amorphous InZnO_x (In/Zn = 1/5), Zn atom (bonded to 3 O; to 4 O without the defect; 2.74 Å from the defect) at an O vacancy with one H 2.7 Å away (charge -1; as H on metal; the missing O was bonded to 4 Zn; the metals nearest to the vacant site are Zn at 1.6 Å, Zn at 1.7 Å, Zn at 1.7 Å, Zn at 2.8 Å and Zn at 3.1 Å) / r²SCAN (remark: such values missed their lab check; a learned potential made the glass; metals trap two of the electrons, and in HSE06 such forms are almost never as stable as charge +1) / quadrupole coupling C_Q of ⁶⁷Zn: 53.4 MHz / field-gradient asymmetry η: 0.15
amorphous Ga-Zn oxide (Ga:Zn = 1:5), Zn atom (bonded to 4 O at 1.89 to 2.11 Å) (the 2nd highest in coupling of 3 such), defect-free, quenched sample 3 / r²SCAN with semicore states (remark: such values missed their lab check; a learned potential made the glass) / quadrupole coupling C_Q of ⁶⁷Zn: -21.3 MHz
amorphous GaZnO_x (Ga/Zn = 1/2), Zn atom (bonded to 4 O at 1.94 to 2.03 Å), no defects, quench #4 / r²SCAN with semicore states (remark: such values missed their lab check; a learned potential made the glass; the sign means little, as η is near 1) / quadrupole coupling C_Q of ⁶⁷Zn: 15.9 MHz
a-InGaZnO (In:Ga:Zn = 4:1:1), Zn atom (bonded to 5 O at 1.99 to 2.23 Å), no defects, quench #5 / LAK on r²SCAN geometries (remark: such values missed their lab check; a learned potential made the glass; the sign means little, as η is near 1) / quadrupole coupling C_Q of ⁶⁷Zn: 8.6 MHz
amorphous InZnO_x (In/Zn = 1/2), Zn atom (bonded to 4 O at 1.95 to 2.02 Å), no defects, quench #5 / LAK on r²SCAN geometries (remark: such values missed their lab check; a learned potential made the glass) / quadrupole coupling C_Q of ⁶⁷Zn: -11.9 MHz
amorphous Ga-Zn oxide (Ga:Zn = 2:1), Zn atom (bonded to 4 O at 1.90 to 2.06 Å), defect-free, quenched sample 8 / r²SCAN with semicore states (remark: such values missed their lab check; a learned potential made the glass; the sign means little, as η is near 1) / quadrupole coupling C_Q of ⁶⁷Zn: -14.4 MHz
amorphous In-Zn oxide (In:Zn = 1:3), Zn atom (bonded to 4 O; 2.87 Å from the defect) at two interstitial H from a split H2 (charge 0; as one H on metal and a hydroxyl; the metals nearest to either H are Zn at 1.6 Å, Zn at 1.7 Å, Zn at 2.5 Å, Zn at 2.5 Å and In at 2.7 Å) / r²SCAN (remark: such values missed their lab check; a learned potential made the glass; includes a lasting rearrangement of the glass) / quadrupole coupling C_Q of ⁶⁷Zn: 23.1 MHz / field-gradient asymmetry η: 0.31
amorphous GaZnO_x (Ga/Zn = 1/1), Zn atom (bonded to 4 O at 1.92 to 2.08 Å), no defects, quench #4 / LAK on r²SCAN geometries (remark: such values missed their lab check; a learned potential made the glass) / quadrupole coupling C_Q of ⁶⁷Zn: 23.5 MHz
a-InGaZnO (In:Ga:Zn = 1:3:6), Zn atom (bonded to 4 O; 3.46 Å from the defect) at an O vacancy (charge 0; the missing O was bonded to 1 In, 1 Ga and 2 Zn; nearest metals In at 1.6 Å, Ga at 1.9 Å, Zn at 2.1 Å, Zn at 2.1 Å and Zn at 3.5 Å) / r²SCAN (remark: such values missed their lab check; a learned potential made the glass) / quadrupole coupling C_Q of ⁶⁷Zn: 18.6 MHz / field-gradient asymmetry η: 0.79
a-InGaZnO (In:Ga:Zn = 5:1:6), Zn atom (bonded to 5 O at 2.01 to 2.17 Å), no defects, quench #6 / r²SCAN with semicore states (remark: such values missed their lab check; a learned potential made the glass) / quadrupole coupling C_Q of ⁶⁷Zn: 16.2 MHz
InGaZnO4 quenched into the amorphous state at 3 K ps⁻¹, Zn atom (bonded to 5 O; 2.54 Å from the defect) at interstitial H (charge +1; as a hydroxyl; nearest metals Ga at 2.2 Å, Zn at 2.4 Å, Zn at 2.4 Å, Zn at 2.5 Å and In at 2.7 Å) / r²SCAN (remark: such values missed their lab check; a learned potential made the glass) / quadrupole coupling C_Q of ⁶⁷Zn: -10.8 MHz / field-gradient asymmetry η: 0.67
amorphous InZnO_x (In/Zn = 1/1), Zn atom (bonded to 4 O; 2.89 Å from the defect) at interstitial H (charge -1; as a hydroxyl; nearest metals In at 2.6 Å, Zn at 2.6 Å, In at 2.6 Å, In at 2.9 Å and Zn at 2.9 Å) / r²SCAN (remark: such values missed their lab check; a learned potential made the glass; metals trap two of the electrons, and in HSE06 such forms are almost never as stable as charge +1; includes a lasting rearrangement of the glass) / quadrupole coupling C_Q of ⁶⁷Zn: 21.0 MHz / field-gradient asymmetry η: 0.51